DFT results

m-HfO2, interstitial Rh atom, charge +1, atom: O with 1 Rh at 2.04 Å and 3 Hf at 2.10 to 2.21 Å, 2.0 Å from the defect by r2SCAN ΔSCF (remark: such values missed their lab check) → O 1s XPS chemical shift vs. the equivalent site in the defect-free crystal 0.77 eV, O 1s core-level shift with respect to the site-averaged pristine bulk value 0.53 eV, initial-state term of ΔE_B(O 1s) (defective minus perfect crystal, same site) 0.98 eV, final-state contribution to the O 1s core-level shift relative to the same site in the perfect crystal -0.21 eV
a-Al2O3/a-InGaZn4O7 stack, O atom (bonded to 1 H at 0.97 Å, 1 Al at 1.88 Å and 1 Zn at 1.92 Å; bonded to the added H; 0.3 Å into the amorphous Al2O3 from the interface) at an O vacancy with added 2 H (charge +4; 0.3 Å into the amorphous InGaZn4O7 from the interface) in a stack by PBEsol ΔSCF on HSE06 geometries (remark: atoms' shifts narrowly missed their lab check; one small model of the interface; includes a wider rearrangement of the stack; atoms move off their sites; the passivant doesn't stay bonded at the defect; includes this model's interface dipole) → oxygen 1s binding energy minus its average over the interior of the amorphous InGaZn4O7 lacking the defect 2.67 eV, initial-state O 1s CLS vs. the mean line of the defect-free a-InGaZn4O7 interior 1.36 eV, final-state term in ΔE_B(O 1s), taking the interior mean of the defect-free amorphous InGaZn4O7 as zero 1.31 eV
a-InGaZnO4 (cooling rate 270 K/ps), O atom (neighbours Ga at 1.86 Å (which has 4 O), In at 2.15 Å (6 O), In at 2.35 Å (6 O), In at 2.45 Å (6 O)), defect-free, melt-quenched sample 1 by r2SCAN ΔSCF (remark: not checked against measurements; a learned potential made the glass) → ΔBE(O 1s) relative to the O mean in the defect-free film 0.07 eV
amorphous indium gallium zinc oxide with an atomic ratio of In:Ga:Zn = 1:3:6, O atom (of a hydroxyl; neighbours Zn at 1.94 Å (which has 3 O), Zn at 2.01 Å (4 O), Zn at 2.15 Å (4 O); H at 0.994 Å; 0.99 Å from the defect) at interstitial H (charge +1; as a hydroxyl; nearest metals Zn at 2.4 Å, Zn at 2.5 Å, Zn at 2.5 Å, Zn at 2.6 Å and Ga at 2.8 Å) by LAK ΔSCF on r2SCAN geometries (remark: a learned potential made the glass; without the cell's charged background, about 0.2 eV higher per unit of positive charge) → ΔBE(O 1s) relative to the O mean in the defect-free film 2.14 eV